Computed values

- zinc-blende gallium monoarsenide in F-43m: r2SCAN meta-GGA lattice thermal conductivity in its best direction at 300 K by the Boltzmann equation in r2SCAN 44.30 W/(m K)
- Si2BP in I-42d: r2SCAN meta-GGA lattice thermal conductivity in its best direction at 300 K by the Boltzmann equation in r2SCAN 164.71 W/(m K)
- Zn2GaO2N in Cmc21, temperature: 300: r2SCAN meta-GGA lattice thermal conductivity in its best direction at 300 K by the Boltzmann equation in r2SCAN 41.76 W/(m K), mean lattice thermal conductivity with one isotope of each element at 300 K by the Boltzmann equation in r2SCAN 38.97 W/(m K), share of the heat-carrying phonons' scattering that is by four-phonon collisions at 300 K by the Boltzmann equation in r2SCAN 8.3 %, free path beyond which half of the heat is carried at 300 K by the Boltzmann equation in r2SCAN 171.0 nm, lattice thermal conductivity along a at 300 K by the Boltzmann equation in r2SCAN 41.76 W/(m K), lattice thermal conductivity along b at 300 K by the Boltzmann equation in r2SCAN 26.45 W/(m K)
- TlPd2Se3 in P-3m1: r2SCAN meta-GGA lattice thermal conductivity in its best direction at 300 K by the Boltzmann equation in r2SCAN 1.98 W/(m K)
- Sm3BO3S3 in P-1: r2SCAN meta-GGA lattice thermal conductivity in its best direction at 300 K by the Boltzmann equation in r2SCAN 3.75 W/(m K)
- ordered CuIn0.5Al0.5S2 in I-4: r2SCAN meta-GGA lattice thermal conductivity in its best direction at 300 K by the Boltzmann equation in r2SCAN 6.52 W/(m K)
- BiNaGeTe3 in P3m1: r2SCAN+rVV10 lattice thermal conductivity in its best direction at 300 K by the Boltzmann equation in r2SCAN 1.00 W/(m K)
- tetragonal zircon bismuth vanadium tetraoxide in I41/amd: r2SCAN meta-GGA lattice thermal conductivity in its best direction at 300 K by the Boltzmann equation in r2SCAN 2.50 W/(m K)
- CaGaO4B in Ccc2: r2SCAN meta-GGA lattice thermal conductivity in its best direction at 300 K by the Boltzmann equation in r2SCAN 4.07 W/(m K)
- LaAsP4 in P21/m: r2SCAN meta-GGA lattice thermal conductivity in its best direction at 300 K by the Boltzmann equation in r2SCAN 5.55 W/(m K)
- Ga2SrP2 in R-3m: r2SCAN meta-GGA lattice thermal conductivity in its best direction at 300 K by the Boltzmann equation in r2SCAN 11.63 W/(m K), rise in the lattice thermal conductivity in r2SCAN at 300 K with one isotope of each element 2.0 %
- pyrochlore dysprosium stannate, temperature: 300: r2SCAN meta-GGA lattice thermal conductivity in its best direction at 300 K by the Boltzmann equation in r2SCAN 3.41 W/(m K), mean lattice thermal conductivity with one isotope of each element at 300 K by the Boltzmann equation in r2SCAN 3.42 W/(m K), share of the heat-carrying phonons' scattering that is by four-phonon collisions at 300 K by the Boltzmann equation in r2SCAN 14.9 %, free path beyond which half of the heat is carried at 300 K by the Boltzmann equation in r2SCAN 38.2 nm, lattice thermal conductivity along a at 300 K by the Boltzmann equation in r2SCAN 3.41 W/(m K), lattice thermal conductivity along b at 300 K by the Boltzmann equation in r2SCAN 3.41 W/(m K)